Computed values

We ran HSE on Sn3HfS3Se5 (space group P3m1) (-1% (0001) biaxial strain) and found that its onset of strong absorption (10 per μm) is 2.413 eV, its reflectance at 589 nm is 30.16 %, its refractive index at 589 nm is 3.432, its extinction coefficient at 589 nm is 0.120, its refractive index at 193 nm is 2.493 and its extinction coefficient at 193 nm is 2.280.
When Mn16SnGe (space group C2/m) (uniaxial strain ∥ [010]: +2.4%) is calculated with HSE, the energy relative to the unstrained cell is 4.125 meV/atom and the uniaxial stress, positive in tension is 3.817 GPa.
We ran MACE-MPA-0 (machine-learned potential) on La4VP2Se (space group P2/m) (remark: not the ground state) and found that its lowest optical phonon at the zone centre (negative if imaginary) is 17.40 cm⁻¹.
We ran optB86b-vdW on Fe6GaCd (space group P4/mmm) (remark: doubtful: it includes the strain energy of another functional's geometry) and found that its formation energy is 0.10 eV/atom.
We ran GGA-PBEsol on PbCl2-type cadmium difluoride (+2% (010) biaxial strain) and found that its energy relative to the unstrained cell is 4.118 meV/atom and its mean in-plane stress, positive in tension is 2.729 GPa.
When Au2AlF5 (space group Immm) is calculated with PET-MAD-S 1.6 (machine-learned potential) (remark: without LO-TO splitting), the highest zone-center phonon is 629 cm-1.
We ran vdW-DF2 on MnIr2Al (space group P4/mmm) and found that its density of states within about 0.2 eV of the Fermi level is 0.450 states/eV per atom, its mean Fermi velocity is 2.892 10⁵ m/s, its spin polarisation near the Fermi level is 95.31 % and its largest spin moment on one atom is 3.299 μB.
We ran r²SCAN+D3(BJ) on C2H7ClN4O5 (space group P21/c) (4 GPa) and found that its lattice constant a is 7.804 Å, its lattice constant b is 8.873 Å, its lattice constant c is 9.245 Å, its density is 2.187 g/cm³, its mean distance to the nearest neighbour is 1.165 Å and its shortest distance from H to its first shell of neighbours is 1.007 Å.
We ran SCAN+rVV10 on TiRuFeGe (space group F-43m) and found that its volume is 12.8 Å³/atom.
When Ru2Ni (space group Cmcm) is calculated with BLYP, the calculated band gap is 0.00 eV.
When Cu3AgZn2Si2Se8 (space group C2) is calculated with M08-SO, the calculated band gap is 3.63 eV.
We ran HSE on MgHg2ZnTe4 (space group Pmm2) and found that its calculated smallest direct gap is 1.125 eV and its hole mass (harmonic mean over directions) is 0.189 m_e.
When Sc5CuSe6S2 (space group R3m) (-0.5% (0001) biaxial strain) is calculated with r²SCAN, the volume is 23.4 Å³/atom.
When indium monobismuthide (space group P-6m2) (uniaxial strain ∥ [0001]: -2%) is calculated with TM (remark: doubtful: it relaxed to a cell whose proportions differ from the given one's by over 8%), the calculated band gap is 0.00 eV.
When WVSTe3 (space group P3m1) (using the WMoSTe3 cell parameters) is calculated with HSE, the density of states within about 0.4 eV of the Fermi level is 0.102 states/eV per atom, the spin polarisation near the Fermi level is 47.51 % and the largest spin moment on one atom is 1.349 μB.
We ran GGA-PBEsol on Sc2VAsO8 (space group I-4) (-1% uniaxial strain along [001]) and found that its hole mass (harmonic mean over directions) is 2.355 m_e, its energy relative to the unstrained cell is 0.742 meV/atom and its uniaxial stress, positive in tension is -1.993 GPa.